Simulation summary

KPdNpSe3 (Cmcm) was studied in r2SCAN+rVV10, where its size of the spin moment per palladium atom with spin-orbit interaction included equals 0.17 μ_B and its size of the spin moment per neptunium atom with spin-orbit interaction included equals 2.86 μ_B. Rb2Cu2CrS4 (P4_2/mcm) was studied in DFT (r2SCAN), where its principal component of the electric field gradient at the rubidium site equals -2.42 ×10²¹ V/m², its EFG asymmetry parameter η at the Rb site equals 0.15, its absolute value of eQV_zz/h at the rubidium nucleus equals 7.81 MHz, its highest ν_NQR(Rb) equals 3.92 MHz, its principal component of the electric field gradient at the copper site equals 1.91 ×10²¹ V/m² and its EFG asymmetry parameter η at the Cu site equals 0.25. Within r2SCAN with spin–orbit coupling, lutetium tantalate (LuTaO4) (P2_1/c) is found to have a bandgap (r2SCAN, SOC included) of 4.06 eV. CaLaFeCrO6 (Pc) was studied in r2SCAN+U, where its VB1–VB2 splitting in the spin channel of the VBM equals 0.00 eV.